Calculated properties

r2SCAN predicts that the (110) surface plane of LaYNiCu intermetallic in #216 (7.3 Å thin film) has an electronic density of states near the Fermi level (within about 0.2 eV) of 0.824 states/eV per atom.
r²SCAN+SOC gives ScAg8 intermetallic in #139 an electronic density of states near the Fermi level (within about 0.2 eV) of 0.432 states/eV per atom.
HISS predicts that the (100) surface plane of yttrium boride (YB) in #63 (8.8 Å thin film) has an electronic density of states near the Fermi level (within about 0.2 eV) of 0.490 states/eV per atom.
r2SCAN predicts that the (11-20) surface plane of hafnium titanium bismuth phosphide (Hf3TiBi2P2) in #156 (7.5 Å thin film) has an electronic density of states near the Fermi level (within about 0.2 eV) of 0.602 states/eV per atom.
optPBE-vdW predicts that the (110) surface plane of Nb4W5Mo intermetallic in #123 (9.0 Å thin film) (remark: doubtful) has an electronic density of states near the Fermi level (within about 0.2 eV) of 0.780 states/eV per atom.
HSE06 gives a film with its surfaces parallel to the (0001) planes of Au8AgZn6 intermetallic (film thickness ~11 Å, plane indexed on the ordered lattice, Cu replacing the outermost Au atoms) (remark: doubtful) an electronic density of states near the Fermi level (within about 0.2 eV) of 0.277 states/eV per atom.
BEEF-vdW predicts that the (010) surface plane of lanthanum cobalt germanide (La3Co2Ge4) in #12 (6.2 Å thin film) has an electronic density of states near the Fermi level (within about 0.2 eV) of 0.859 states/eV per atom.
HISS predicts that the (101) surface of Sr3Ti2O6 in I4/mmm (11.5 Å film) has an electronic density of states near the Fermi level (within about 0.2 eV) of 0.183 states/eV per atom.
PBEsol predicts that the (11-20) surface plane of MnFe intermetallic in #187 (8.5 Å thin film) (remark: doubtful) has an electronic density of states near the Fermi level (within about 0.2 eV) of 1.072 states/eV per atom, a spin polarisation in the vicinity of the Fermi level of 0.50 % and a largest on-site spin moment of 2.973 μ_B.
optPBE-vdW predicts that the (010) surface plane of Ag2In intermetallic in #62 (8.4 Å thin film) (remark: doubtful) has an electronic density of states near the Fermi level (within about 0.2 eV) of 0.302 states/eV per atom.
HSE06 gives the (11-20) surface plane of Mn2Fe2Co intermetallic in #160 (4.8 Å thin film) an electronic density of states near the Fermi level (within about 0.2 eV) of 0.290 states/eV per atom, a spin polarisation in the vicinity of the Fermi level of 4.41 % and a largest on-site spin moment of 3.953 μ_B.
r2SCAN predicts that Pd2Au2Cu intermetallic in #12 has an electronic density of states near the Fermi level (within about 0.2 eV) of 0.316 states/eV per atom.
PBEsol predicts that the (110) surface of Ru2CoCuAl4 in P4mm (10.5 Å film) has an electronic density of states near the Fermi level (within about 0.2 eV) of 0.656 states/eV per atom, a spin polarisation in the vicinity of the Fermi level of -2.12 % and a largest on-site spin moment of 0.195 μ_B.
r²SCAN+D3(BJ)-ATM predicts that the (110) surface plane of tetragonal rutile VO2 (9.6 Å thin film) has an electronic density of states near the Fermi level (within about 0.2 eV) of 0.359 states/eV per atom, a spin polarisation in the vicinity of the Fermi level of 100 % and a largest on-site spin moment of 1.377 μ_B.
r²SCAN+rVV10 predicts that the (010) surface plane of Ti5TaCo6 intermetallic in #65 (12.5 Å thin film) (remark: doubtful) has an electronic density of states near the Fermi level (within about 0.2 eV) of 0.670 states/eV per atom, a spin polarisation in the vicinity of the Fermi level of 45.41 % and a largest on-site spin moment of 1.426 μ_B.
PBEsol predicts that a (10-10) film of Y2RhGa3 (about 14 Å thick (on the ordered crystal's own axes), with Al for the outermost Ga) has an electronic density of states near the Fermi level (within about 0.2 eV) of 0.509 states/eV per atom.
r2SCAN gives the (110) surface plane of CrRh4 intermetallic in #87 (8.4 Å thin film) (remark: doubtful) an electronic density of states near the Fermi level (within about 0.2 eV) of 1.236 states/eV per atom, a spin polarisation in the vicinity of the Fermi level of 32.44 % and a largest on-site spin moment of 2.890 μ_B.
HSEsol gives the (100) surface of W2IrRh in I4/mmm (9.7 Å film) an electronic density of states near the Fermi level (within about 0.2 eV) of 0.557 states/eV per atom.
mTASK predicts that the (010) surface of Sc6O5 in C2/m (4.7 Å film) has an electronic density of states near the Fermi level (within about 0.2 eV) of 0.491 states/eV per atom.
HISS gives Mg5LaY2 intermetallic in #139 an electronic density of states near the Fermi level (within about 0.2 eV) of 0.514 states/eV per atom.
MS-PBEl gives cerium titanium germanide (CeTiGe) in #129 an electronic density of states near the Fermi level (within about 0.2 eV) of 1.507 states/eV per atom, a spin polarisation in the vicinity of the Fermi level of 55.10 % and a largest on-site spin moment of 0.849 μ_B.
HISS predicts that the (100) surface plane of IrCo7Ni2 intermetallic in #12 (12.5 Å thin film) has an electronic density of states near the Fermi level (within about 0.2 eV) of 0.224 states/eV per atom, a spin polarisation in the vicinity of the Fermi level of 7.62 % and a largest on-site spin moment of 2.270 μ_B.
PBEsol gives the (100) surface of MnAuZn2 in I-4m2 (4.0 Å film) an electronic density of states near the Fermi level (within about 0.2 eV) of 0.667 states/eV per atom and a largest on-site spin moment of 3.962 μ_B.
r2SCAN gives Sr2Ag2PBi in #156 an electronic density of states near the Fermi level (within about 0.2 eV) of 0.029 states/eV per atom.